With SCAN+rVV10, we obtain for cubic BiNaKRb (space group F-43m) a cell volume per atom of 35.3 Å³/atom.

With MACE-MPA-0 (machine-learned potential), we obtain for monoclinic ScYS2 (space group Cm) a cell volume per atom of 20.0 Å³/atom.

Calculations on orthorhombic PtAgIrNb (space group Pmmm) with HSE03 yield a cell volume per atom of 15.7 Å³/atom.

Calculations on tetragonal Co2ZrHfAs2 (space group P-4m2) with BEEF-vdW yield a cell volume per atom of 16.6 Å³/atom.